Crystal & Space group & System & Functional & Remark & Energy relative to the ferromagnetically initialized configuration [meV per V atom] \\
\hline
HfV2SnS8 & P2/m & spins alternating (001) planes & r2SCAN & doubtful: it includes the strain energy of another functional's geometry & 2.67 \\